Simulation summary

Calculations on a gain peak (mostly the Si-H stretch of SiH bonded to three Si) in the infrared difference spectrum (after less before, reacting groups only, field normal to the surface, 20 cm-1 line width) of the step Si-H* + MoCl5 → Si-MoCl4* + HCl on H-saturated Si(100)-2×1 (two H per dimer, one on each Si) (simulation cell of 1.2 nm²) with r2SCAN+rVV10 (remark: the product may have lower forms) yield a harmonic normal-mode frequency of 2185 1/cm.
Calculations on the band of the umbrella of CH3 bonded to C (one mode per cell) at the reacting site after the step O-H* + Si(nPr)Cl3 → O-Si(nPr)Cl2* + HCl on a-SiO₂ with 4.1 surface OH sites per nm² (simulation cell of 1.5 nm²) with r2SCAN+rVV10 (remark: such values missed their lab check in r2SCAN+rVV10; one small patch, and a learned potential made the glass; the product may have lower forms) yield a harmonic normal-mode frequency of 1396 1/cm.